Compound, System, Method, Remark, Result
clean monoclinic ZrO2(-111) slab, "C atom (in C2H5; bonded to 3 H and C, and to Zr of the surface) of the adsorbed product of the step ZnEt* → Zn* + Et* (earlier: ZnEt2 dissociates at its bond to Et), adsorbed at an areal density of 0.75/nm²", HSE06 ΔSCF on r2SCAN+rVV10 geometries, not checked against measurements; the product may have lower forms, C 1s BE shift relative to C bonded to 3 H and C in isolated gas-phase DEZ -0.81 eV
α-cristobalite SiO2(101) surface with 4.9 single silanol groups per nm², "C atom (in C10H10LaO3; bonded to H, 2 C and La; C-C 1.41 to 1.42 Å, C-La 2.83 Å; one of 5 alike) of the adsorbed product of the step O-La(C5H5)2* + O3 → O-La(C5H5)(C5H5O3)* (earlier: LaCp3 binds at O-H and loses Cp as CpH), adsorbed at an areal density of 0.61/nm²", PBEsol ΔSCF on r2SCAN+rVV10 geometries, not checked against measurements; the product may have lower forms, "core-level C 1s binding-energy shift (relative to C bonded to H, 2 C and La in gaseous LaCp3) -0.40 eV"